Calculated properties

According to DFT-PBEsol, the (100) surface of LaCoGeN (space group P4/nmm) (3.8 Å film) has a work function φ of 3.23 eV.
According to HISS, the (11-20) Mo<sub>2</sub>TaCN<sub>2</sub> surface (space group P-6m2, No. 187) (thickness t = 7.2 Å) has a work function φ of 4.69 eV.